Within r2SCAN, ZnB2Se4 (I-4, #82) is found to have a density of 5.11 g/cm³, an energy above competing phases of 55 meV/atom and a cohesive energy of 3.76 eV/atom. Be7GeN6 (R-3m, #166) was studied in r2SCAN (remark: without LO-TO splitting), where its highest zone-center phonon equals 1009 cm-1.